Calculated properties

Compound  System  Theory  Remark  Result
ytterbium-doped tetragonal Hf$_{0.5}$Zr$_{0.5}$O$_2$ (space group P42/nmc) with Yb on 6.25% of its cation sites and compensating vacancies on 1.56% of its O sites  no applied stress, one SQS realization with cell contents Hf$_{15}$Zr$_{15}$Yb$_2$O$_{63}$  LDA  the same calculation in r2SCAN+rVV10 missed its lab check  one third of the trace of the static dielectric tensor at fixed strain 38.7; smallest principal static relative permittivity, strain-clamped 22.3; middle principal static relative permittivity at fixed strain 44.6; maximum principal value of the clamped static dielectric tensor (constant strain) 49.1
La-doped t-HfO$_2$ (P42/nmc) with 6.25% cation substitution, 1.56% charge-compensating and 3.12% uncompensated O vacancies per O site  no applied stress, one SQS realization with cell contents Hf$_{30}$La$_2$O$_{61}$  HSE06  the same calculation in r2SCAN+rVV10 missed its lab check; the tetragonal cell is distorted, and is tetragonal only on average  one third of the trace of the static dielectric tensor at fixed strain 34.6; smallest principal static relative permittivity, strain-clamped 26.1; middle principal static relative permittivity at fixed strain 30.8; maximum principal value of the clamped static dielectric tensor (constant strain) 46.9
calcium-doped tetragonal Hf$_{0.5}$Zr$_{0.5}$O$_2$ (space group P42/nmc) with Ca on 3.12% of its cation sites and compensating vacancies on 1.56% of its O sites  epitaxially strained to the (111) plane of the polar phase at +2% biaxial strain, in its own lowest-energy orientation, single Zr$_{16}$Hf$_{15}$CaO$_{63}$ SQS  LDA  the same calculation in r2SCAN+rVV10 missed its lab check; the tetragonal cell is distorted, and is tetragonal only on average; linear only in small fields  one third of the trace of the static dielectric tensor at fixed strain 36.8; clamped out-of-plane static dielectric constant, with the fourfold axis tilted about 55° from the normal 28.2; smallest principal static relative permittivity, strain-clamped 20.7; middle principal static relative permittivity at fixed strain 37.2; maximum principal value of the clamped static dielectric tensor (constant strain) 52.4
P21/c monoclinic phase of HfO$_2$ with La dopants at 12.5% of cation sites and charge-neutralizing O vacancies at 3.12% of sites  no applied stress, one SQS realization with cell contents Hf$_{28}$La$_4$O$_{62}$  HSE06  -  one third of the trace of the static dielectric tensor at fixed strain 18.3; smallest principal static relative permittivity, strain-clamped 16.0; middle principal static relative permittivity at fixed strain 18.6; maximum principal value of the clamped static dielectric tensor (constant strain) 20.3
P21/c monoclinic phase of ZrO$_2$ with Zn dopants at 3.12% of cation sites and charge-neutralizing O vacancies at 1.56% of sites  epitaxially strained to the (001) plane of the polar phase at -2% biaxial strain, in its own lowest-energy orientation, single Zr$_{31}$ZnO$_{63}$ SQS  LDA  not checked against measurements  one third of the trace of the static dielectric tensor at fixed strain 18.5; static ε$_{zz}$ at fixed strain, z along the film normal, the long axis along z and the twofold axis normal to z 15.8; ⟨ε$_∞$⟩ 5.29; smallest principal static relative permittivity, strain-clamped 15.6; middle principal static relative permittivity at fixed strain 19.3; maximum principal value of the clamped static dielectric tensor (constant strain) 20.5
perovskite (SrTiO$_3$)_4 containing 1 substitutional Hf at Ti positions  (111) film at -2% biaxial strain, space group P1, pseudocubic axes a ≤ b ≤ c, single domain at 0 K and fixed strain  LDA  the same calculation in r2SCAN+rVV10 missed its lab check; for one orientation of the dopants; the cell is polar, so this may be a frozen ferroelectric's response; omits the quantum motion that keeps real SrTiO3 non-polar  Tr(ε$_{static}$)/3 147; out-of-plane static dielectric constant 171; static ε$_r$ (E ∥ a) 192; static permittivity in the b direction 151; static permittivity parallel to the c axis 96.8
neodymium-doped tetragonal HfO$_2$ (space group P42/nmc) with Nd on 6.25% of its cation sites and compensating vacancies on 1.56% of its O sites  no applied stress, one SQS realization with cell contents Hf$_{30}$Nd$_2$O$_{63}$  r2SCAN  the same calculation in r2SCAN+rVV10 missed its lab check; the tetragonal cell is distorted, and is tetragonal only on average  one third of the trace of the static dielectric tensor at fixed strain 45.5; smallest principal static relative permittivity, strain-clamped 25.2; middle principal static relative permittivity at fixed strain 34.8; maximum principal value of the clamped static dielectric tensor (constant strain) 76.6
aluminum-doped tetragonal Hf$_{0.5}$Zr$_{0.5}$O$_2$ (space group P42/nmc) with Al on 6.25% of its cation sites and compensating vacancies on 1.56% of its O sites  epitaxially strained to the (111) plane of the polar phase at -3% biaxial strain, in its own lowest-energy orientation, single Hf$_{15}$Zr$_{15}$Al$_2$O$_{63}$ SQS  r2SCAN  the same calculation in r2SCAN+rVV10 missed its lab check; the tetragonal cell is distorted, and is tetragonal only on average; functionals disagree widely  one third of the trace of the static dielectric tensor at fixed strain 25.2; clamped out-of-plane static dielectric constant, with the fourfold axis tilted about 55° from the normal 22.3; smallest principal static relative permittivity, strain-clamped 17.2; middle principal static relative permittivity at fixed strain 26.5; maximum principal value of the clamped static dielectric tensor (constant strain) 32.0
monoclinic HfO$_2$, space group P21/c, anion-doped with nitrogen (3.12% of anion sites) and containing 1.56% compensating oxygen vacancies  epitaxially constrained to the polar phase's +2% biaxially strained (001) plane, in its own most stable orientation, Hf$_{32}$O$_{61}$N$_2$ cell  r2SCAN  not checked against measurements  one third of the trace of the static dielectric tensor at fixed strain 17.7; static permittivity normal to the film at fixed strain, with its long axis in the film's plane and its twofold axis in the film's plane 19.6; ⟨ε$_∞$⟩ 4.61; smallest principal static relative permittivity, strain-clamped 15.2; middle principal static relative permittivity at fixed strain 18.2; maximum principal value of the clamped static dielectric tensor (constant strain) 19.6
monoclinic (P21/c) ZrO2 with Zn on 3.12% of the cation sites and W on 3.12% of the cation sites  stress-free, one quasi-random Zr30ZnWO64 cell  LDA  -  one third of the trace of the static dielectric tensor at fixed strain 20.3; smallest principal static relative permittivity, strain-clamped 16.7; middle principal static relative permittivity at fixed strain 21.2; maximum principal value of the clamped static dielectric tensor (constant strain) 23.1
monoclinic HfO$_2$ (P21/c) alloyed with Si at 6.25% of the metal sites  epitaxially strained to the (001) plane of the polar phase at +1% biaxial strain, in its own lowest-energy orientation, single Hf$_{30}$Si$_2$O$_{64}$ SQS  LDA  not checked against measurements  one third of the trace of the static dielectric tensor at fixed strain 17.2; static permittivity normal to the film at fixed strain, with its long axis in the film's plane and its twofold axis in the film's plane 19.7; ⟨ε$_∞$⟩ 4.89; smallest principal static relative permittivity, strain-clamped 14.8; middle principal static relative permittivity at fixed strain 16.9; maximum principal value of the clamped static dielectric tensor (constant strain) 19.8
baddeleyite-type ZrO$_2$ (P21/c) containing compensating V_O on 3.12% of the O sublattice and 6.25% Sr (cation basis) that fills in turn neighboring cation planes whose normal is the polar phase's b axis  relaxed lattice, Zr$_{30}$Sr$_2$O$_{62}$ simulation cell  r2SCAN  -  one third of the trace of the static dielectric tensor at fixed strain 20.5; smallest principal static relative permittivity, strain-clamped 17.2; middle principal static relative permittivity at fixed strain 21.8; maximum principal value of the clamped static dielectric tensor (constant strain) 22.4
P21/c monoclinic phase of Hf$_{0.5}$Zr$_{0.5}$O$_2$ with Ca dopants at 3.12% of cation sites and charge-neutralizing O vacancies at 1.56% of sites  no applied stress, one SQS realization with cell contents Zr$_{16}$Hf$_{15}$CaO$_{63}$  PBEsol  -  one third of the trace of the static dielectric tensor at fixed strain 19.2; smallest principal static relative permittivity, strain-clamped 16.0; middle principal static relative permittivity at fixed strain 20.1; maximum principal value of the clamped static dielectric tensor (constant strain) 21.6
P21/c monoclinic phase of HfO$_2$ with Er dopants at 6.25% of cation sites and charge-neutralizing O vacancies at 1.56% of sites  epitaxially strained to the (111) plane of the polar phase at +2% biaxial strain, in its own lowest-energy orientation, single Hf$_{30}$Er$_2$O$_{63}$ SQS  r2SCAN  not checked against measurements  one third of the trace of the static dielectric tensor at fixed strain 18.2; static permittivity normal to the film at fixed strain, with its long axis at about 55° to the film's normal, its twofold axis at about 55° to the film's normal and the normal within its obtuse angle 18.9; ⟨ε$_∞$⟩ 4.61; smallest principal static relative permittivity, strain-clamped 15.3; middle principal static relative permittivity at fixed strain 19.4; maximum principal value of the clamped static dielectric tensor (constant strain) 20.0
P21/c monoclinic phase of HfO$_2$ with Mg dopants at 6.25% of cation sites and charge-neutralizing O vacancies at 3.12% of sites  no applied stress, one SQS realization with cell contents Hf$_{30}$Mg$_2$O$_{62}$  r²SCAN+rVV10  -  one third of the trace of the static dielectric tensor at fixed strain 16.5; smallest principal static relative permittivity, strain-clamped 14.3; middle principal static relative permittivity at fixed strain 17.1; maximum principal value of the clamped static dielectric tensor (constant strain) 18.1
polar orthorhombic ZrO$_2$ (space group 29) with cation-site La at 12.5% and compensating O vacancies on 3.12% of the O sublattice  no applied stress, one SQS realization with cell contents Zr$_{28}$La$_4$O$_{62}$  r2SCAN  the polar phase is strongly distorted  one third of the trace of the static dielectric tensor at fixed strain 30.6; static dielectric tensor component ε$_{11}$ at fixed strain, with 1 along the long axis a 24.3; ε$_b$ at fixed strain (static) 32.0; ε$_{33}$^S (static, polar axis c) 35.6